{"compound": "SiH3Cl(ads) on Si-terminated t-MoSi2(112) (Br precoverage = 6.5 nm⁻²)", "system": "surface cell area 1.24 nm²", "method": "rev-vdW-DF2", "remark": "this method missed its lab check on clean surfaces; the surface itself rearranges; the layer has a lower arrangement that the search missed", "adsorption energy, with more negative values meaning stronger binding [eV]": -0.35, "adsorption energy relative to that on the clean surface (positive = destabilized) [eV]": -0.01}
{"compound": "SiHMe3 adsorbed on fluorinated rutile SnO2(110), with 4.7 terminal F and 4.7 bridging F per nm²", "system": "molecular adsorption, coverage 0.78 nm⁻²", "method": "r2SCAN+rVV10 in VASP", "remark": "not checked against measurements; depends on the slab's thickness; at best metastable, as a reacted form is lower in r2SCAN+rVV10", "Ead (negative values indicate attraction to the surface) [eV]": -0.54}
{"compound": "Ta(NMe2)5 adsorbed on Ge(100)-(2×1), with one OH and one H on each dimer, and every OH on the same side of the row", "system": "molecular adsorption, coverage 0.78 nm⁻²", "method": "HSE06-D3//r2SCAN+rVV10", "remark": "not checked against measurements; at best metastable, as a reacted form is lower in r2SCAN+rVV10", "Ead (negative values indicate attraction to the surface) [eV]": -1.02}
{"compound": "HI adsorbed on Ru(0001) precovered with 6.9 Cl per nm²", "system": "1.02 nm² cell", "method": "optB88-vdW//rev-vdW-DF2", "remark": "the same calculation in rev-vdW-DF2 missed its lab check on clean surfaces", "adsorption energy, with more negative values meaning stronger binding [eV]": -0.31}
{"compound": "RuCp2 adsorbed on GaAs(100)-(2×2), ending in As dimers with one H each", "system": "molecular adsorption, coverage 0.78 nm⁻²", "method": "HSE06-D3//r2SCAN+rVV10", "remark": "not checked against measurements", "Ead (negative values indicate attraction to the surface) [eV]": -0.84}
{"compound": "Cu(hfac)(vtms) adsorbed on Al-terminated θ-CuAl2(001) precovered with 1.6 CH3CH(CH2)CH3 per nm²", "system": "1.83 nm² cell, hfac: hexafluoroacetylacetonate, vtms: vinyltrimethylsilane, SiC5H12", "method": "RPBE//rev-vdW-DF2", "remark": "the same calculation in rev-vdW-DF2 missed its lab check on clean surfaces; the layer has a lower arrangement that the search missed", "adsorption energy, with more negative values meaning stronger binding [eV]": -1.03}
{"compound": "BCl3 on fluorinated α-Al2O3(0001), terminal F density 5.1 nm⁻², bridging F density 5.1 nm⁻²", "system": "molecular adsorption, coverage 0.73 nm⁻²", "method": "rev-vdW-DF2//r2SCAN+rVV10", "remark": "not checked against measurements; at best metastable, as a reacted form is lower in r2SCAN+rVV10", "Ead (negative values indicate attraction to the surface) [eV]": -0.33}
{"compound": "Mo(acac)3 adsorbate on the (110) face of Mo bearing an adlayer of 6.8 oxygen atoms per square nanometer", "system": "1.75 nm² cell, acac: acetylacetonate", "method": "optB88-vdW//rev-vdW-DF2", "remark": "the same calculation in rev-vdW-DF2 missed its lab check on clean surfaces", "adsorption energy, with more negative values meaning stronger binding [eV]": -4.94, "adsorption energy relative to that on the clean surface (positive = destabilized) [eV]": 1.56}
{"compound": "Al(CH3)3 adsorbed on Rh(211) with a precoverage of 7.5 CH3 nm⁻²", "system": "surface cell area 1.07 nm²", "method": "optB88-vdW//rev-vdW-DF2", "remark": "the same calculation in rev-vdW-DF2 missed its lab check on clean surfaces; an adsorbed state may be short-lived; it may split as it lands", "adsorption energy, with more negative values meaning stronger binding [eV]": -0.62}
{"compound": "N2 adsorbed at a hydroxylated wurtzite ZnO(0001) surface bearing 5.6 OH in bridging sites per nm²", "system": "molecular adsorption, coverage 0.92 nm⁻²", "method": "RPBE-D3//r2SCAN+rVV10", "remark": "not checked against measurements; the slab has an unscreened polarization field", "Ead (negative values indicate attraction to the surface) [eV]": -0.17}
{"compound": "adsorbed atomic I on Si-terminated NbSi2(10-12) precovered with 11.7 × 10¹⁴ O atoms/cm²", "system": "surface cell area 1.53 nm²", "method": "optB88-vdW//rev-vdW-DF2", "remark": "the same calculation in rev-vdW-DF2 missed its lab check on clean surfaces; the surface itself rearranges; the layer rearranges into a higher form than its reference, and a lower one may exist; the layer has a lower arrangement that the search missed; may include a further rebuilding of the surface", "adsorption energy, with more negative values meaning stronger binding [eV]": -2.13, "adsorption energy relative to that on the clean surface (positive = destabilized) [eV]": 0.64}
{"compound": "aniline adsorbed on GaN(10-10), with one F on each top Ga and one H on each top N", "system": "molecular adsorption, coverage 1.01 nm⁻²", "method": "ωB97M-V//r2SCAN+rVV10", "remark": "not checked against measurements", "Ead (negative values indicate attraction to the surface) [eV]": -0.99}
{"compound": "IrF6 adsorbed on Si-terminated IrSi(011) (axes b < a < c) precovered with 10.2 H per nm²", "system": "1.57 nm² cell", "method": "RPBE//rev-vdW-DF2", "remark": "the same calculation in rev-vdW-DF2 missed its lab check on clean surfaces", "adsorption energy, with more negative values meaning stronger binding [eV]": -2.83}
{"compound": "NH2 on AlN(0001), top Al atoms three-quarters OH-terminated and one-quarter H2O-terminated", "system": "molecular adsorption, coverage 1.00 nm⁻²", "method": "r2SCAN+rVV10", "remark": "not checked against measurements; the slab has an unscreened polarization field; the surface is metastable, as it has a lower form", "Ead (negative values indicate attraction to the surface) [eV]": -0.49}
{"compound": "HCOOH adsorbed on the (111) face of iridium with an existing adlayer of 3.1 acac/nm²", "system": "1.61 nm² cell, acac: acetylacetonate", "method": "rev-vdW-DF2", "remark": "this method missed its lab check on clean surfaces; the layer rearranges into a lower form than its reference; the layer has a lower arrangement that the search missed; the search may have missed a lower arrangement of the layer", "adsorption energy, with more negative values meaning stronger binding [eV]": -0.68}
{"compound": "ScCl3 adsorbed on the mixed aluminum/scandium-terminated (111) face of Al3Sc already covered with 8.6 CH3 species per square nanometer", "system": "surface cell area 1.16 nm²", "method": "RPBE//rev-vdW-DF2", "remark": "the same calculation in rev-vdW-DF2 missed its lab check on clean surfaces; the layer rearranges into a higher form than its reference, and a lower one may exist", "adsorption energy, with more negative values meaning stronger binding [eV]": -0.82}